Calculated properties

Calculations on Al2GaNb3N8 (No. 6) with DFT-LDA yield a mean separation ⟨d⟩ between gallium and its 4 closest neighbors of 1.923 Å and a mean separation ⟨d⟩ between aluminum and its 4 closest neighbors of 1.885 Å.